Calculated properties

| compound | symmetry | system | method | remark | result |
|---|---|---|---|---|---|
| In3Ru | P42/mnm, no. 136 | +0.8% uniaxial deformation along [110] | r2SCAN | - | frequency of the lowest Γ-point optical mode (negative values denote imaginary frequencies) 48.89 1/cm |
| CaInLa2N | P4/mmm, no. 123 | - | HSE06 | - | DOS near EF (about ±0.4 eV) 0.295 states/eV per atom; maximum zone-centre phonon frequency ω_max of the modelled cell 374.7 1/cm |
| AgIn2PSe2 | I-4m2, no. 119 | - | MN15-L | - | electron effective mass 0.07 m0 |
| Co3N | P6322 | - | PET-OMat-S (machine-learned potential) | - | volume per atom 9.6 Å3/atom |
| Zr2Ti2GeSi | P4mm | +1% biaxial strain in the (001) plane | OFR2 | - | volume per atom 17.9 Å3/atom |
| Ba4BrClP2 | P2/m, no. 10 | - | r2SCAN | doubtful | electron effective mass 0.48 m0 |
| Ba3In2O6 | I4/mmm | +2% uniaxial strain along [110] | MACE-MPA-0 (machine-learned potential) | - | elastic strain energy 3.145 meV atom⁻¹; axial stress under uniaxial loading (tensile positive) 2.760 GPa |
| PrCrO3 | R-3c | - | PBEsol+SOC | - | magnetic moment per atom 0.99 μ_B/atom |